First-principles data

Task: estimate the r2SCAN on HSE06 geometries result for the complex formed by a N substitutional on O and an In monovacancy in bixbyite In2O3 [Ia-3, no. 206] (charge 0, spin 1, on the In site with 6 O at a mean 2.19 Å, about C1 symmetry, nucleus: In with 5 O at 2.10 to 2.20 Å and 1 N at 2.54 Å, 2.54 Å from the atom with the most spin) (remark: the isotropic part lacks core polarization).
Answer: indium-115 isotropic HFC constant 49.6 MHz and b(¹¹⁵In) (A∥ = a + 2b) 8.67 MHz